Crystal  Space group  Functional  Result
zirconium zinc germanide ZrZnGe  P4/nmm, no. 129  r2SCAN meta-GGA  mean Bader charge on zirconium atoms 1.32 e; mean Bader charge on zinc atoms -0.01 e; mean Bader charge on germanium atoms -1.31 e
BaCoO₅Sb  C2/c, no. 15  r2SCAN+U  mean Bader charge on barium atoms 1.63 e; mean Bader charge on cobalt atoms 1.65 e; mean Bader charge on antimony atoms 3.08 e; mean Bader charge on oxygen atoms -1.27 e
Zr2TiIr9  P4/mmm  r2SCAN meta-GGA  mean Bader charge on zirconium atoms 1.85 e; mean Bader charge on titanium atoms 1.64 e; mean Bader charge on iridium atoms -0.59 e
titanium iodate (Ti(IO₃)₄)  P1̄, no. 2  r2SCAN meta-GGA  mean Bader charge on titanium atoms 2.41 e; mean Bader charge on iodine atoms 2.75 e; mean Bader charge on oxygen atoms -1.12 e